According to isotropic Eliashberg theory in r2SCAN, CaTiPd2 (P4/mmm) has a superconducting critical temperature T$_{c}$ from the isotropic Eliashberg equations of 0.0 K.